Computed values

| Crystal | Symmetry | System | Functional | Remark | Result |
|---|---|---|---|---|---|
| low quartz (SiO2) | - | defect pair of a B-for-Si substitution and a S-for-O substitution, defect charge +2, electron spin 1/2, point symmetry ~C1 | DD-PBE0 on HSE06 geometries | - | combined contribution of all boron atoms to the net spin magnetisation 0.00 electrons; combined contribution of all oxygen atoms to the net spin magnetisation 0.26 electrons; combined contribution of all sulfur atoms to the net spin magnetisation 0.75 electrons; combined contribution of all silicon atoms to the net spin magnetisation 0.00 electrons |
| the reaction N2H4* → 2 NH2* on Mo(110) precovered with 12.5 CO per nm² | - | 1.12 nm² cell | r²SCAN+rVV10//rev-vdW-DF2 | not checked against measurements | ΔE_r (each adsorbed species calculated separately) -1.79 eV |
| MnCl2 (10-14) surface | - | reaction Mn* + Cl* + H(Me2amd)(g) → Mn(Me2amd)* + HCl(g) (Me2amd = N,N'-dimethylacetamidinate) at a top Mn atom (originally bonded to 5 Cl), cell area 1.58 nm² | rev-vdW-DF2//r²SCAN+rVV10 | not checked against measurements | energy change on ligand uptake 0.41 eV |
| interstitial H near the interface of Si3N4 on the polar faces of GaN | - | 4.9 Å into the GaN from interface 2, the N face, (000-1), of GaN against Si3N4, bonded to 1 N at charge +1, bonded to 3 Ga at charge -1 | HISS | one site in one model; a metastable level in HSE06; the same calculation in HSE06 missed its lab check | E_t − E_v (0/-1), GaN 2.41 eV |
| reaction Mo((CH3)3CN)2(N(CH3)2)2* → Mo((CH3)3CN)2(CH3NCH2)(N(CH3)2)* + H* on Si-terminated tetragonal MoSi2(112) precovered with 19.4 Mo per nm² | - | A = 1.65 nm² | optB88-vdW//rev-vdW-DF2 | the same calculation in rev-vdW-DF2 missed its lab check on clean surfaces' barriers; the clean surface was searched harder than the layer; only an estimate, as no saddle converged | transition-state destabilization relative to the clean surface, both energies referenced to the gas (positive = less stable) -3.83 eV |
| β-Si3N4(0001) with 6.0 F and 6.0 NH per nm² | - | etch step (*N)2(*NH)SiF + HF(g) + H2O(g) → (*N)(*NH)SiF2 + *NH + H2O(g) (HF breaking the Si-N back bond (to *N), with H2O as the proton's relay), 1.50 nm² cell | rev-vdW-DF2//r²SCAN+rVV10 | not checked against measurements | total binding energy of the two coadsorbed reactants relative to the free molecules and surface (negative if bound) -0.91 eV; reaction energy from separated reactants to separated products 0.23 eV; overall reaction energy at the best site identified (reactants and products both separated) -0.19 eV; ΔE_rxn from isolated reactants to adsorbed products (before desorption) -0.18 eV |
| hydroxylated β-Ga2O3(010) surface with 5.8 terminal and 5.8 bridging OH groups per nm² | - | Si atom (in C3H9Si; bonded to 3 C, and to O of the surface) of reacted SiMe3Cl (split into C3H9Si (on O) and Cl (on Ga)), coverage = 0.73/nm2 | r²SCAN ΔSCF on r²SCAN+rVV10 geometries | its lab check passed, but had no case like this; other products may be lower | binding energy E_b of the silicon 2p3/2 level with respect to the vacuum level of the surface without adsorbates (calibrated to one measured line) 106.37 eV |
| excess oxygen atom in a-VN | - | begun with parallel moments, in one cell, at the highest saddle of the easiest endless path, with nearby atoms V 1.85, V 1.94, V 1.98, V 2.13, V 2.17 Å away, without zero-point energy | DFT-PBEsol | not checked against measurements; a most stable site has a host atom moved to another place, and a lower one may have been missed; for H in metallic glasses such barriers are mostly above the measured ones; a learned potential made the glass | activation energy of the diffusion coefficient 3.10 eV |
| amorphous In-Ga oxide (In:Ga = 2:1) | - | O atom (neighbours Ga at 2.00 Å (which has 6 O), In at 2.09 Å (6 O), In at 2.14 Å (6 O), In at 2.24 Å (6 O)), defect-free, quenched sample 3, 1 eV broadening, energy scale calibrated to ZnO's measured peak | LAK with a full core hole on r²SCAN geometries | not checked against measurements; a learned potential made the glass | O K-edge absorption intensity at the top of peak 1 of 2 (as a cross section) 0.89 Mb; O K-edge XANES peak height (absolute cross section, 2nd of 2 peaks) 0.83 Mb |
| an O vacancy near the interface of amorphous ZrO2 on amorphous Al2O3 | - | 4.1 Å into the amorphous Al2O3 from interface 1, at a site bonded to 3 Al | TASK | one site in one model; a nearby site is lower; a lower state of another sort isn't counted; includes a wider rearrangement of the stack; not converged with the cell's size; a lower structure may be missing; the same calculation in HSE06 missed its lab check | effective correlation energy U for defect charge q = +1 0.16 eV |
| amorphous multicomponent oxide with In, Ga and Zn cations in a mole ratio of 10:1:1 | - | In atom (neighbours O at 2.06, 2.07, 2.12, 2.16 and 2.17 Å; nearest metal In at 3.14 Å; 4.66 Å from the defect) at an O vacancy holding one H (charge 0; as H on metal; the missing O was bonded to 3 In and 1 Ga; nearest metals Ga at 1.8 Å, In at 2.3 Å, In at 2.5 Å, In at 2.8 Å and In at 3.5 Å) | HSE06 on r²SCAN geometries | a learned potential made the glass; it may ionize in a larger cell; this form is never the stable one in HSE06 | s-orbital spin population in the atom's PAW sphere 0.004 electrons; p spin population ρ_p inside the atom's PAW sphere 0.003 electrons; d spin density integrated over the atom's PAW sphere 0.001 electrons |
| clean In0.5Ga0.5As(110) surface | - | C atom (bonded to 3 H and C; one of 2 alike) of intact adsorbed iPrOH, coverage = 0.69/nm2 | r²SCAN+rVV10 | the alloy is an ordered stand-in | d(C–H) 1.09 Å; bond length d(C-C) 1.51 Å; perpendicular height above the outermost heavy atom of the adsorbate-free substrate 3.0 Å |
| rutile GeO2 | P4_2/mnm | Nb-for-Ge substitution | DD-RSH-CAM | - | nearest-neighbour Nb–O distance, charge state +1 1.94 Å; distance of the Nb atom from the lattice site, charge +1 0.00 Å; nearest-neighbour Nb–O distance, charge state 0 1.99 Å; distance of the Nb atom from the lattice site, charge 0 0.00 Å |
| diffusion of H along the Rh(111)–β-Si3N4(0001) coincidence boundary | - | 25:3 heterointerface supercell, azimuthal angle 30°, misfit strain of 2% and 2% accommodated in Si3N4 | RPBE | the same calculation in r2SCAN missed its lab check; an idealized interface | E_a along [-101], with any defect formation energy included 0.77 eV; E_a along [1-21], with any defect formation energy included 0.77 eV; activation energy in the easiest direction minus the bulk value 0.40 eV; activation energy in the easiest direction minus the bulk value, plus the segregation energy -0.36 eV |
| BN | F-43m | vacancy of B, net spin 3 μB at charge 0 and 2 μB at charge -1 | hybrid DFT (HSE06) | such values missed their lab check | Franck–Condon shift d_FC in charge state 0, from the geometry of charge state -1 0.46 eV; Huang-Rhys parameter for charge state 0, from the relaxed geometry of charge state -1 3.8; accepting-mode phonon energy ħΩ for charge state 0, along the 0/-1 configuration coordinate 107 meV; Franck–Condon shift d_FC in charge state -1, from the geometry of charge state 0 0.49 eV; Huang-Rhys parameter for charge state -1, from the relaxed geometry of charge state 0 3.8; accepting-mode phonon energy ħΩ for charge state -1, along the 0/-1 configuration coordinate 118 meV |
| alpha-Al2O3 | R-3c | defect pair of a F-for-O substitution and a F-for-O substitution, charge -1, spin 1/2, about C1 symmetry, nucleus: O with 4 Al at 1.84 to 2.07 Å, 2.98 Å from the atom with the most spin | r²SCAN on HSE06 geometries | this charge is never the stable one; in a test radical the isotropic part was over 25% off the all-electron value | ¹⁷O A_iso -74.5 MHz; ¹⁷O anisotropic HFCC A_aniso (A∥ = A_iso + 2A_aniso) -8.94 MHz |
| shorted FeCAP made of (111)-oriented Pca21 Hf0.5Zr0.5O2 and Ru(0001) electrodes | - | 6 cation planes thick, ordered alloy, hcp Ru strained to fit the film, abrupt single-domain model, polarization counted from cubic fluorite, with Sn in place of all the outermost cations at its top interface, polarized away from the top interface | PBEsol on r²SCAN+rVV10 geometries | not checked against measurements; the film became distorted at an interface | internal electric field along the film normal (positive along the polarization) -2.4 MV/cm |
| gas-phase abstraction Pt(CH3)3Cp + NH2 → Pt(CH2)(CH3)2Cp + NH3 | - | - | transition-state theory with Eckart tunneling on PW6B95-D3(BJ)//ωB97X-D3(BJ) | not checked against measurements | log₁₀[k_∞(100 °C)/(cm³ molec⁻¹ s⁻¹)] -15.3; log₁₀[k_∞(200 °C)/(cm³ molec⁻¹ s⁻¹)] -15.0; log₁₀[k_∞(300 °C)/(cm³ molec⁻¹ s⁻¹)] -14.7; log₁₀[k_∞(400 °C)/(cm³ molec⁻¹ s⁻¹)] -14.5 |
| bare Si0.5Ge0.5(100), with buckled dimers (p(2×2)) | - | surface Ge atom (bonded to 2 Si and Ge, and to C of the adsorbate; 0.5 Å below the adsorbate-free surface's top heavy atom) beside intact adsorbed hexafluorobutadiene, coverage 0.82 per nm² | r²SCAN+rVV10 | one random arrangement of the alloy | d(Ge–Si) 2.40 Å; bond length d(Ge-Ge) 2.44 Å; d(Ge–C_ads) 2.02 Å |
| wurtzite GaN | P63mc | Ca on Ga's site next to Fe on Ga's site, charge +1, spin 5/2, about Cs symmetry, nucleus: Ga with 4 N at 1.92 to 1.97 Å, 5.29 Å from the atom with the most spin | hybrid DFT (HSE06) | the ground state is unsure | ⁶⁹Ga quadrupolar coupling constant C_Q 22.1 MHz; asymmetry parameter of the electric-field-gradient (EFG) tensor 0.34; site spin magnetisation (Voronoi-cell integration) -0.007 electrons; s-orbital spin population in the atom's PAW sphere -0.005 electrons; p contribution to the site's PAW-sphere spin magnetisation -0.010 electrons; d-projected spin magnetization within the atom's PAW sphere 0.008 electrons |
| antiferrodistortive SrTiO3 | - | Pd-for-Ti substitution, μ_tot(q = -1) = 1 μB, μ_tot(q = -2) = 2 μB | DFT (r2SCAN) | depends on the cell's size; may include a distortion of the host itself | total mass-weighted distortion ΔQ (-1/-2) 2.58 amu^½ Å; largest atom displacement on changing charge state, -1/-2 0.17 Å |
| O on N's site with added H near the interface of Al2O3 on Al0.25Ga0.75N(0001) | - | interface 1 (Al2O3 on Ga-polar Al0.25Ga0.75N(0001)), 3.6 Å into the Al0.25Ga0.75N | DFT (r2SCAN) | one site in one model; not checked against measurements | E_B for H relative to H_i 5.0 Å into Al0.25Ga0.75N (E_F at Al0.25Ga0.75N VBM, E_B > 0 bound) -0.22 eV; H trapping energy relative to the H interstitial 5.0 Å into Al0.25Ga0.75N (positive = bound), E_F at the gap center of Al0.25Ga0.75N -0.22 eV; hydrogen binding energy (> 0 if bound) relative to the interstitial 5.0 Å within Al0.25Ga0.75N, E_F at the CBM of Al0.25Ga0.75N 1.03 eV |
| aqueous cleavage of the Si-N bond of Si(OSi(OH)3)(OH)2-NHSiH3 (a cluster model of nitride with silica on it) by F⁻ with NH4⁺ | - | 3 extra explicit H2O, [preassociated etchant] = 1 M, associative mechanism | LC-ωPBE-D3(BJ)/SMD//B3LYP-D4 | this method missed its lab check; the change with temperature is unreliable; ωB97M-V's Si-N barriers are far below those from measured etch rates | per-bond log10 TST rate (rate in s⁻¹) for 1 M preassociated etchant at T = 80 °C 3.8 |
| initially bare Ir(111), after adsorbing 7.9 O per nm² | - | reaction 1/2 O2(g) → O(surface), 0.76 nm² cell | rev-vdW-DF2//r²SCAN+rVV10 | r2SCAN+rVV10 missed its lab check | coverage-averaged reaction energy, 0 → this coverage -1.71 eV; average reaction energy from 5.2 per nm² to this coverage -1.49 eV |